DFT results

HISS run on α-Al2O3 (R-3c, no. 167), Pt_i defect, spin magnetic moments of 1 and 0 μB in charge states +3 and +2, respectively (remark: the same atoms are lower as another defect; such values missed their lab check) finished: Franck–Condon relaxation energy in charge state +3 after a vertical transition from charge state +2 = 1.65 eV, S (q = +3, from the q = +2 geometry) = 28, effective phonon energy ħΩ in charge state +3, along the +3/+2 configuration coordinate = 52 meV, Franck–Condon relaxation energy in charge state +2 after a vertical transition from charge state +3 = 1.79 eV, S (q = +2, from the q = +3 geometry) = 31, effective phonon energy ħΩ in charge state +2, along the +3/+2 configuration coordinate = 52 meV
DD-r2SCAN run on tetragonal ZrSiO4 (I41/amd, no. 141), Vac_Zr defect, spin magnetic moments of 0 and 1 μB in charge states 0 and -1, respectively, metastable in charge state -1 (remark: a lower electronic state was found; one charge is never the lowest (negative U); such values missed their lab check) finished: Franck–Condon relaxation energy in charge state 0 after a vertical transition from charge state -1 = 2.47 eV, S (q = 0, from the q = -1 geometry) = 37, effective phonon energy ħΩ in charge state 0, along the 0/-1 configuration coordinate = 64 meV, Franck–Condon relaxation energy in charge state -1 after a vertical transition from charge state 0 = 4.15 eV, S (q = -1, from the q = 0 geometry) = 100, effective phonon energy ħΩ in charge state -1, along the 0/-1 configuration coordinate = 38 meV
r²SCAN run on HfZrO4 (Pc, no. 7), Fe_Hf defect, spin magnetic moments of 5 and 6 μB in charge states +1 and 0, respectively (remark: the same atoms are lower as another defect; the spin is unsure; a lower electronic state was found; from an extrapolated curve; such values missed their lab check) finished: Franck–Condon relaxation energy in charge state +1 after a vertical transition from charge state 0 = 0.86 eV, S (q = +1, from the q = 0 geometry) = 22
DD-r2SCAN run on β-Si3N4 (P63/m, no. 176), Al_Si–Si_N pair, 3-coordinate N site, mean N–Si bond length 1.73 Å, spin-only moments 1 μB (charge +3) and 0 μB (charge +2), charge +3 in a higher-lying local minimum (remark: it has rearranged away from the named sites; one charge is never the lowest (negative U); such values missed their lab check) finished: Franck–Condon relaxation energy in charge state +3 after a vertical transition from charge state +2 = 0.89 eV, S (q = +3, from the q = +2 geometry) = 14, effective phonon energy ħΩ in charge state +3, along the +3/+2 configuration coordinate = 53 meV, Franck–Condon relaxation energy in charge state +2 after a vertical transition from charge state +3 = 1.01 eV, S (q = +2, from the q = +3 geometry) = 15, effective phonon energy ħΩ in charge state +2, along the +3/+2 configuration coordinate = 59 meV
HSE run on alpha-quartz SiO2 (P3221, no. 154), Vac_O–H_i pair, spin magnetic moments of 1 and 0 μB in charge states 0 and -1, respectively, metastable in charge state 0 (remark: one charge is never the lowest (negative U); such values missed their lab check) finished: Franck–Condon relaxation energy in charge state 0 after a vertical transition from charge state -1 = 2.18 eV, Franck–Condon relaxation energy in charge state -1 after a vertical transition from charge state 0 = 2.67 eV
DD-r2SCAN run on β-Ga2O3, N_O–Vac_Ga pair, with the Ga site 4-coordinated by O (⟨d⟩ = 1.84 Å) and the O site 3-coordinated by Ga (⟨d⟩ = 1.87 Å), net spin moment 1 μ_B at q = -1, 0 μ_B at q = -2, q = -1 metastable (remark: one charge is never the lowest (negative U); such values missed their lab check) finished: Franck–Condon relaxation energy in charge state -1 after a vertical transition from charge state -2 = 1.66 eV, S (q = -1, from the q = -2 geometry) = 48, effective phonon energy ħΩ in charge state -1, along the -1/-2 configuration coordinate = 31 meV, Franck–Condon relaxation energy in charge state -2 after a vertical transition from charge state -1 = 1.87 eV, S (q = -2, from the q = -1 geometry) = 47, effective phonon energy ħΩ in charge state -2, along the -1/-2 configuration coordinate = 36 meV
DD-r2SCAN run on monoclinic InGaZnO4 (P2/m, no. 10), Hf_In–F_i pair, cation-ordered model, 6-fold O-coordinated In site, mean neighbour distance 2.19 Å, spin moment 1 μB at charge +1 and 0 μB at charge 0, higher-energy local minimum at charge 0 (remark: such values missed their lab check) finished: Franck–Condon relaxation energy in charge state +1 after a vertical transition from charge state 0 = 1.56 eV, S (q = +1, from the q = 0 geometry) = 50, effective phonon energy ħΩ in charge state +1, along the +1/0 configuration coordinate = 28 meV, Franck–Condon relaxation energy in charge state 0 after a vertical transition from charge state +1 = 1.75 eV, S (q = 0, from the q = +1 geometry) = 53, effective phonon energy ħΩ in charge state 0, along the +1/0 configuration coordinate = 30 meV
r²SCAN run on ZnO, technetium replacing zinc, spin state with total moment 2 μB for defect charge +3 and 1 μB for defect charge +2 (remark: the spin is unsure; from an extrapolated curve; such values missed their lab check) finished: Franck–Condon relaxation energy in charge state +2 after a vertical transition from charge state +3 = 0.69 eV, S (q = +2, from the q = +3 geometry) = 18
HSE run on wurtzite AlN, Zn_Al–Vac_Al pair, spin magnetic moments of 3 and 2 μB in charge states -1 and -2, respectively (remark: the spin is unsure; the pair isn't bound at some charges; such values missed their lab check) finished: Franck–Condon relaxation energy in charge state -1 after a vertical transition from charge state -2 = 0.59 eV, S (q = -1, from the q = -2 geometry) = 8.9, effective phonon energy ħΩ in charge state -1, along the -1/-2 configuration coordinate = 55 meV, Franck–Condon relaxation energy in charge state -2 after a vertical transition from charge state -1 = 0.62 eV, S (q = -2, from the q = -1 geometry) = 8.8, effective phonon energy ħΩ in charge state -2, along the -1/-2 configuration coordinate = 60 meV
HISS run on CuAu-type InGaAs2, Ag_Ga defect, spin magnetic moments of 1 and 0 μB in charge states -1 and -2, respectively (remark: such values missed their lab check) finished: Franck–Condon relaxation energy in charge state -1 after a vertical transition from charge state -2 = 0.10 eV, S (q = -1, from the q = -2 geometry) = 7.4, effective phonon energy ħΩ in charge state -1, along the -1/-2 configuration coordinate = 12 meV, Franck–Condon relaxation energy in charge state -2 after a vertical transition from charge state -1 = 0.11 eV, S (q = -2, from the q = -1 geometry) = 7.7, effective phonon energy ħΩ in charge state -2, along the -1/-2 configuration coordinate = 12 meV
HISS run on monoclinic ZrO2, C_O defect, O site with Zr coordination number 4 and average bond distance 2.21 Å, supercell moment 1 μB for charge -1, 0 μB for charge -2 (remark: one charge is never the lowest (negative U); such values missed their lab check) finished: Franck–Condon relaxation energy in charge state -1 after a vertical transition from charge state -2 = 1.00 eV, S (q = -1, from the q = -2 geometry) = 21, effective phonon energy ħΩ in charge state -1, along the -1/-2 configuration coordinate = 40 meV, Franck–Condon relaxation energy in charge state -2 after a vertical transition from charge state -1 = 1.01 eV, S (q = -2, from the q = -1 geometry) = 21, effective phonon energy ħΩ in charge state -2, along the -1/-2 configuration coordinate = 42 meV
DD-r2SCAN run on 3C-SiC (F-43m), Ir on Si's site, net spin 0 μB at charge +1 and 1 μB at charge 0 (remark: such values missed their lab check) finished: Franck–Condon relaxation energy in charge state +1 after a vertical transition from charge state 0 = 0.31 eV, S (q = +1, from the q = 0 geometry) = 4.3, effective phonon energy ħΩ in charge state +1, along the +1/0 configuration coordinate = 62 meV, Franck–Condon relaxation energy in charge state 0 after a vertical transition from charge state +1 = 0.28 eV, S (q = 0, from the q = +1 geometry) = 3.8, effective phonon energy ħΩ in charge state 0, along the +1/0 configuration coordinate = 63 meV
HSE run on diamond cubic Si, C_Si–Sb_Si pair, spin magnetic moments of 0 and 1 μB in charge states +1 and 0, respectively (remark: the pair isn't bound at some charges; from an extrapolated curve; such values missed their lab check) finished: Franck–Condon relaxation energy in charge state 0 after a vertical transition from charge state +1 = 0.24 eV, S (q = 0, from the q = +1 geometry) = 12
HISS run on baddeleyite-type HfO2, Ti_Hf–N_i pair, spin magnetic moments of 1 and 0 μB in charge states 0 and -1, respectively (remark: one charge is never the lowest (negative U); such values missed their lab check) finished: Franck–Condon relaxation energy in charge state 0 after a vertical transition from charge state -1 = 1.60 eV, S (q = 0, from the q = -1 geometry) = 47, effective phonon energy ħΩ in charge state 0, along the 0/-1 configuration coordinate = 30 meV, Franck–Condon relaxation energy in charge state -1 after a vertical transition from charge state 0 = 1.64 eV, S (q = -1, from the q = 0 geometry) = 42, effective phonon energy ħΩ in charge state -1, along the 0/-1 configuration coordinate = 35 meV
DD-r2SCAN run on cubic BN (F-43m, no. 216), C_B defect, spin magnetic moments of 0 and 1 μB in charge states +1 and 0, respectively (remark: one charge is never the lowest (negative U); such values missed their lab check) finished: Franck–Condon relaxation energy in charge state +1 after a vertical transition from charge state 0 = 2.15 eV, S (q = +1, from the q = 0 geometry) = 20, effective phonon energy ħΩ in charge state +1, along the +1/0 configuration coordinate = 108 meV, effective phonon energy ħΩ in charge state 0, along the +1/0 configuration coordinate = 83 meV, emission linewidth at 0 K for hole capture by the 0 charge state = 0.79 eV
DD-r2SCAN run on wurtzite GaN (P63mc, no. 186), P_N–Vac_N pair, spin magnetic moments of 0 and 1 μB in charge states +1 and 0, respectively, metastable in charge state +1 (remark: such values missed their lab check) finished: Franck–Condon relaxation energy in charge state +1 after a vertical transition from charge state 0 = 0.80 eV, S (q = +1, from the q = 0 geometry) = 29, effective phonon energy ħΩ in charge state +1, along the +1/0 configuration coordinate = 24 meV, Franck–Condon relaxation energy in charge state 0 after a vertical transition from charge state +1 = 0.77 eV, S (q = 0, from the q = +1 geometry) = 27, effective phonon energy ħΩ in charge state 0, along the +1/0 configuration coordinate = 25 meV
HISS run on wurtzite BeO, F_O defect, spin magnetic moments of 1 and 0 μB in charge states -2 and -3, respectively, metastable in charge state -2 (remark: it has rearranged away from the named sites; one charge is never the lowest (negative U); such values missed their lab check) finished: Franck–Condon relaxation energy in charge state -2 after a vertical transition from charge state -3 = 2.41 eV, Franck–Condon relaxation energy in charge state -3 after a vertical transition from charge state -2 = 2.22 eV
r²SCAN run on cubic GaAs, Si_As–Vac_As pair, spin magnetic moments of 0 and 1 μB in charge states +2 and +1, respectively (remark: one charge is never the lowest (negative U); such values missed their lab check) finished: Franck–Condon relaxation energy in charge state +2 after a vertical transition from charge state +1 = 0.47 eV, S (q = +2, from the q = +1 geometry) = 38, effective phonon energy ħΩ in charge state +2, along the +2/+1 configuration coordinate = 12 meV, Franck–Condon relaxation energy in charge state +1 after a vertical transition from charge state +2 = 0.33 eV, S (q = +1, from the q = +2 geometry) = 29, effective phonon energy ħΩ in charge state +1, along the +2/+1 configuration coordinate = 11 meV
DD-r2SCAN run on hexagonal La2O3 (P-3m1), Ti on La's site, net spin 0 μB at charge -1 and 1 μB at charge -2 (remark: the spin is unsure; a lower electronic state was found; such values missed their lab check) finished: Franck–Condon relaxation energy in charge state -1 after a vertical transition from charge state -2 = 1.06 eV, S (q = -1, from the q = -2 geometry) = 28, effective phonon energy ħΩ in charge state -1, along the -1/-2 configuration coordinate = 32 meV, Franck–Condon relaxation energy in charge state -2 after a vertical transition from charge state -1 = 1.01 eV, S (q = -2, from the q = -1 geometry) = 32, effective phonon energy ħΩ in charge state -2, along the -1/-2 configuration coordinate = 26 meV
HSE run on α-Ge, N_Ge–Sn_Ge pair, spin magnetic moments of 1 and 0 μB in charge states 0 and -1, respectively (remark: from an extrapolated curve; such values missed their lab check) finished: Franck–Condon relaxation energy in charge state 0 after a vertical transition from charge state -1 = 0.53 eV
HISS run on sinoite (Si2N2O), Cu_Si defect, spin magnetic moments of 4 and 3 μB in charge states +1 and 0, respectively (remark: such values missed their lab check) finished: Franck–Condon relaxation energy in charge state +1 after a vertical transition from charge state 0 = 0.94 eV, S (q = +1, from the q = 0 geometry) = 15, effective phonon energy ħΩ in charge state +1, along the +1/0 configuration coordinate = 52 meV, Franck–Condon relaxation energy in charge state 0 after a vertical transition from charge state +1 = 1.00 eV, S (q = 0, from the q = +1 geometry) = 15, effective phonon energy ħΩ in charge state 0, along the +1/0 configuration coordinate = 59 meV
HSE run on MgO (Fm-3m), Au on Mg's site, net spin 2 μB at charge +1 and 1 μB at charge 0 (remark: the spin is unsure; such values missed their lab check) finished: Franck–Condon relaxation energy in charge state +1 after a vertical transition from charge state 0 = 1.25 eV, S (q = +1, from the q = 0 geometry) = 19, effective phonon energy ħΩ in charge state +1, along the +1/0 configuration coordinate = 56 meV, Franck–Condon relaxation energy in charge state 0 after a vertical transition from charge state +1 = 1.35 eV, S (q = 0, from the q = +1 geometry) = 21, effective phonon energy ħΩ in charge state 0, along the +1/0 configuration coordinate = 58 meV
DD-r2SCAN run on cubic Y2O3 (Ia-3, no. 206), N_O defect, spin magnetic moments of 1 and 2 μB in charge states +4 and +3, respectively, metastable in charge state +3 (remark: it has rearranged away from the named sites; one charge is never the lowest (negative U); such values missed their lab check) finished: Franck–Condon relaxation energy in charge state +4 after a vertical transition from charge state +3 = 1.09 eV, S (q = +4, from the q = +3 geometry) = 31, effective phonon energy ħΩ in charge state +4, along the +4/+3 configuration coordinate = 29 meV, Franck–Condon relaxation energy in charge state +3 after a vertical transition from charge state +4 = 1.12 eV, S (q = +3, from the q = +4 geometry) = 31, effective phonon energy ħΩ in charge state +3, along the +4/+3 configuration coordinate = 31 meV
HSE run on zinc-blende InP (F-43m, no. 216), Pd_In defect, spin magnetic moments of 2 and 3 μB in charge states +1 and 0, respectively (remark: the same atoms are lower as another defect; the spin is unsure; such values missed their lab check) finished: Franck–Condon relaxation energy in charge state +1 after a vertical transition from charge state 0 = 0.10 eV, S (q = +1, from the q = 0 geometry) = 6.0, effective phonon energy ħΩ in charge state +1, along the +1/0 configuration coordinate = 13 meV, Franck–Condon relaxation energy in charge state 0 after a vertical transition from charge state +1 = 0.12 eV, S (q = 0, from the q = +1 geometry) = 7.0, effective phonon energy ħΩ in charge state 0, along the +1/0 configuration coordinate = 15 meV